First-principles data

1. cubic CdS (F-43m): DFT-HSE06 BTE-calculated a-axis lattice thermal conductivity κ_L at T = 300 K at the HSE06 level 18.83 W/m-K, κ_lat along the b axis at 300 K from the phonon Boltzmann equation in HSE06 18.83 W/m-K, c-axis lattice thermal conductivity at 300 K from the Boltzmann transport equation with HSE06 18.83 W/m-K, thermal-conductivity-weighted median phonon mean free path at 300 K from HSE06 BTE calculations 226.5 nm, directionally averaged lattice thermal conductivity κ_L of the isotopically pure crystal at 300 K from the HSE06 phonon BTE 19.88 W/m-K, proportion of heat-carrying phonon scattering due to 4-phonon interactions at 300 K (Peierls-Boltzmann equation, HSE06 hybrid functional) 29.5 % [observed: CdS (P63mc): thermal conductivity = 20 W/(m K) (along c, 300 K); CdS (greenockite, P63mc): thermal conductivity = 14 W/(m K) (in the basal plane)]
2. Ca2Hf3O8 (calcium hafnium oxide) (C2/m): r2SCAN with the gap of HSE06, with independent particles film extinction coefficient at 365 nm 0.00, film refractive index at 365 nm 1.96
3. Tl2MgSnS4 (I-42m): DFT-r2SCAN volume 25.7 Å3/atom
4. Bi10Te3 (bismuth telluride) (R-3m): DFT-r2SCAN net magnetization 0.00 μB per atom